First-principles data

In5Ga2As2Sb5 (R3m), neutral antimony-on-indium antisite defect (site 3 of 5), 42-atom cell, from the pure elements | SevenNet-l3i5 (machine-learned potential) | formation energy: 1.1 eV
Ca3Au4Zn2In2 (P-3m1), neutral indium-on-zinc antisite defect, 33-atom cell, from the pure elements | AM05 (remark: doubtful: it includes the strain energy of another functional's geometry) | formation energy: -0.3 eV
SrAg2Te2 (P-3m1), neutral Sr interstitial, 45-atom cell, from the pure elements | GGA-PBEsol (remark: doubtful) | formation energy: 0.0 eV
LaOH (R-3m), neutral vacancy on the lanthanum sublattice, 24-atom cell, from the pure elements | HSE (remark: doubtful: it includes the strain energy of another functional's geometry) | formation energy: 11.8 eV
Ir, neutral iridium self-interstitial, 27-atom cell, from the pure elements | MEAM (force field) | formation energy: 18.3 eV
U4Re7Si6 (Im-3m), neutral silicon self-interstitial, 34-atom cell, from the pure elements | GGA-PBEsol | formation energy: 3.3 eV
PtNi3Al4 (I4/mmm), neutral vacancy on the platinum sublattice, 32-atom cell, from the pure elements | r2SCAN+rVV10 | formation energy: 2.1 eV
Ca4Pt3 (R-3m), neutral vacancy on the platinum sublattice (site 2 of 2), 28-atom cell, Pt-rich | GGA-PBEsol | formation energy: 1.9 eV